Calculated properties

Within DFT (r2SCAN), F at the (10-13)[1-210] symmetric tilt grain boundary in hcp Ru (substituting for Ru, 4.5 solute atoms per nm²) is found to have a closest F-Ru approach of 2.08 Å, a Bader charge qB of the F impurity of -0.69 e and an expansion normal to the boundary relative to the clean boundary of -0.08 Å.